Simulation summary

We ran r2SCAN on the (20$\bar{2}$1) facet of C$_6$N$_{16}$ (triazidoheptazine) (space group P6$_3$/m) and found that its specific surface energy is 0.07 J/m².
We ran HSE06 on Ca2Ge3O8 (space group C2/m) and found that its volume per atom is 11.6 Å³/atom.